First-principles data

Within DFT-r2SCAN, an H atom (neighbours Zn at 1.66 Å (which has 3 O), In at 1.85 Å (5 O); nearest O at 2.36 and 2.42 Å) at an O vacancy with one H 4.4 Å away (charge -1; as H on metal; the missing O was bonded to 2 In and 2 Zn; the metals nearest to the vacant site are In at 1.8 Å, In at 2.0 Å, Zn at 2.2 Å, Zn at 3.2 Å and In at 3.5 Å) in a-In-Zn-O (cation ratio In:Zn = 2:1) (remark: such values missed their lab check, which had only other elements; a learned potential made the glass; the structure isn't a minimum in HSE06; it may ionize in a larger cell; metals trap two of the electrons, and in HSE06 such forms are almost never as stable as charge +1) is found to have a ²H quadrupole coupling constant C_Q of 0.051 MHz and an asymmetry η_Q of the quadrupole coupling tensor of 0.89.
Within HSE06 on r²SCAN geometries, an H atom (neighbours Ga at 1.64 Å (which has 4 O), Ga at 1.92 Å (4 O); nearest O at 2.30 and 2.46 Å) at an O vacancy holding one H (charge -1; as H on metal; the missing O was bonded to 1 In and 2 Ga; nearest metals In at 1.8 Å, Ga at 1.8 Å, Ga at 2.4 Å, Ga at 3.2 Å and Ga at 3.3 Å) in amorphous In-Ga-Zn-O (In:Ga:Zn = 1:4:1) (remark: such values missed their lab check, which had only other elements; a learned potential made the glass; metals trap two of the electrons, and in HSE06 such forms are almost never as stable as charge +1) is found to have a ²H quadrupole coupling constant C_Q of 0.058 MHz and an asymmetry η_Q of the quadrupole coupling tensor of 0.44.
An H atom (of a hydroxyl; nearest O at 0.973 and 2.21 Å; its O has Zn at 2.10 Å (which has 4 O), In at 2.25 Å (5 O), In at 2.28 Å (6 O)) at interstitial H (charge -1; as a hydroxyl; nearest metals Zn at 2.3 Å, In at 2.6 Å, In at 2.6 Å, Zn at 2.9 Å and In at 3.0 Å) in amorphous In-Ga-Zn oxide (In:Ga:Zn = 4:1:1) was studied in HSE06 on r²SCAN geometries (remark: such values missed their lab check, which had only other elements; a learned potential made the glass; it may ionize in a larger cell; metals trap two of the electrons, and in HSE06 such forms are almost never as stable as charge +1), where its ²H quadrupole coupling constant C_Q equals 0.287 MHz and its asymmetry η_Q of the quadrupole coupling tensor equals 0.02.
Within DFT-r2SCAN, an H atom (neighbours In at 1.84 Å (which has 4 O), In at 1.89 Å (5 O); nearest O at 2.56 and 2.75 Å) at an O vacancy with one H 2.5 Å away (charge -1; as H on metal; the missing O was bonded to 2 In, 1 Ga and 1 Zn; the metals nearest to the vacant site are In at 1.8 Å, In at 1.9 Å, In at 2.7 Å, In at 3.3 Å and Ga at 3.6 Å) in amorphous In-Ga-Zn-O (In:Ga:Zn = 5:1:3) (remark: such values missed their lab check, which had only other elements; a learned potential made the glass; it may ionize in a larger cell; metals trap two of the electrons, and in HSE06 such forms are almost never as stable as charge +1) is found to have a ²H quadrupole coupling constant C_Q of 0.077 MHz and an asymmetry η_Q of the quadrupole coupling tensor of 0.09.
Within LAK on r²SCAN geometries, an H atom (of a hydroxyl; nearest O at 0.987 and 1.75 Å; its O has Zn at 1.99 Å (which has 4 O), Zn at 2.00 Å (4 O), Zn at 2.15 Å (4 O)) at interstitial H (charge +1; as a hydroxyl; nearest metals Zn at 2.3 Å, Zn at 2.5 Å, Zn at 2.5 Å, In at 2.6 Å and Zn at 2.7 Å) in amorphous In-Zn oxide (In:Zn = 1:2) (remark: such values missed their lab check, which had only other elements; a learned potential made the glass) is found to have a ²H quadrupole coupling constant C_Q of 0.224 MHz and an asymmetry η_Q of the quadrupole coupling tensor of 0.04.
An H atom (neighbours Zn at 1.61 Å (which has 4 O), Zn at 1.96 Å (4 O), In at 2.43 Å (3 O); nearest O at 2.45 and 2.70 Å) at an O vacancy holding one H (charge -1; as H on metal; the missing O was bonded to 2 In, 1 Ga and 1 Zn; nearest metals In at 1.8 Å, In at 2.2 Å, Ga at 2.4 Å, Zn at 2.8 Å and Zn at 3.4 Å) in amorphous In-Ga-Zn-O (In:Ga:Zn = 2:1:3) was studied in DFT-r2SCAN (remark: such values missed their lab check, which had only other elements; a learned potential made the glass; it may ionize in a larger cell; metals trap two of the electrons, and in HSE06 such forms are almost never as stable as charge +1; includes a lasting rearrangement of the glass), where its ²H quadrupole coupling constant C_Q equals 0.051 MHz and its asymmetry η_Q of the quadrupole coupling tensor equals 0.32.
An H atom (neighbours Ga at 1.55 Å (which has 4 O), Ga at 1.95 Å (3 O); nearest O at 2.54 and 2.55 Å) at an O vacancy holding one H (charge -1; as H on metal; the missing O was bonded to 3 Ga; nearest metals Ga at 1.5 Å, Ga at 1.8 Å, Ga at 2.2 Å, Ga at 3.3 Å and Ga at 3.4 Å) in amorphous-phase Ga2O3 was studied in LAK on r²SCAN geometries (remark: such values missed their lab check, which had only other elements; a learned potential made the glass; metals trap two of the electrons), where its ²H quadrupole coupling constant C_Q equals 0.087 MHz and its asymmetry η_Q of the quadrupole coupling tensor equals 0.20.
Within LAK on r²SCAN geometries, an H atom (neighbours In at 1.73 Å (which has 4 O); nearest O at 2.26 and 2.67 Å; H at 1.287 Å) at two interstitial H from a split H2 (charge 0; as one H on metal and a hydroxyl; the metals nearest to either H are In at 1.7 Å, Ga at 2.5 Å, In at 2.7 Å, In at 2.8 Å and In at 3.0 Å) in a-In-Ga-O (cation ratio In:Ga = 2:1) (remark: such values missed their lab check, which had only other elements; a learned potential made the glass) is found to have a ²H quadrupole coupling constant C_Q of 0.072 MHz and an asymmetry η_Q of the quadrupole coupling tensor of 0.22.
An H atom (neighbours Zn at 1.61 Å (which has 4 O), Zn at 1.62 Å (3 O); nearest O at 2.58 and 2.71 Å) at interstitial H (charge -1; as H on metal; nearest metals Zn at 1.6 Å, Zn at 1.6 Å, Zn at 2.8 Å, Zn at 2.9 Å and Zn at 3.2 Å) in a-Ga-Zn-O (cation ratio Ga:Zn = 1:5) was studied in LAK on r²SCAN geometries (remark: such values missed their lab check, which had only other elements; a learned potential made the glass; usually not the lowest form at this charge; includes a lasting rearrangement of the glass), where its ²H quadrupole coupling constant C_Q equals 0.097 MHz and its asymmetry η_Q of the quadrupole coupling tensor equals 0.19.
An H atom (of a hydroxyl; nearest O at 1.043 and 1.41 Å; its O has Ga at 1.83 Å (which has 4 O), In at 2.15 Å (6 O)) at interstitial H (charge -1; as a hydroxyl; nearest metals Ga at 2.4 Å, Ga at 2.5 Å, In at 2.6 Å, Ga at 2.8 Å and In at 3.2 Å) in amorphous In-Ga-Zn oxide (In:Ga:Zn = 2:3:1) was studied in LAK on r²SCAN geometries (remark: such values missed their lab check, which had only other elements; a learned potential made the glass; the structure isn't a minimum in HSE06; metals trap two of the electrons, and in HSE06 such forms are almost never as stable as charge +1), where its ²H quadrupole coupling constant C_Q equals 0.110 MHz and its asymmetry η_Q of the quadrupole coupling tensor equals 0.27.
An H atom (neighbours Ga at 1.55 Å (which has 4 O), Ga at 1.73 Å (5 O); nearest O at 2.28 and 2.33 Å) at interstitial H (charge -1; as H on metal; nearest metals Ga at 1.5 Å, Ga at 1.7 Å, Ga at 2.9 Å, In at 3.0 Å and In at 3.3 Å) in a-In-Ga-O (cation ratio In:Ga = 1:1) was studied in LAK on r²SCAN geometries (remark: such values missed their lab check, which had only other elements; a learned potential made the glass; usually not the lowest form at this charge), where its ²H quadrupole coupling constant C_Q equals 0.109 MHz and its asymmetry η_Q of the quadrupole coupling tensor equals 0.16.
Within HSE06 on r²SCAN geometries, an H atom (of a hydroxyl; nearest O at 0.991 and 1.78 Å; its O has Ga at 2.00 Å (which has 5 O), In at 2.22 Å (6 O), In at 2.32 Å (5 O)) at interstitial H (charge +1; as a hydroxyl; nearest metals Ga at 2.5 Å, Ga at 2.6 Å, In at 2.8 Å, Ga at 2.8 Å and In at 2.9 Å) in amorphous In-Ga oxide (In:Ga = 1:5) (remark: such values missed their lab check, which had only other elements; a learned potential made the glass) is found to have a ²H quadrupole coupling constant C_Q of 0.219 MHz and an asymmetry η_Q of the quadrupole coupling tensor of 0.05.